Computed values

Zr at the bcc Mo Σ11 (332)[1-10] symmetric tilt boundary, 0.93 nm² per solute atom
functional: r²SCAN
remark: this method missed its lab check
segregation energy at the most stable site, relative to a substitutional site in bulk Mo (negative = favorable segregation): -0.81 eV